Al substituting for Ru at the Σ3 (111)[1-10] symmetric tilt grain boundary in CsCl-type RuAl, one antisite atom per 0.62 nm² by RPBE (remark: not checked against measurements) → min E_seg vs. substitutional solute in bulk RuAl (E_seg < 0: segregation favored) -0.57 eV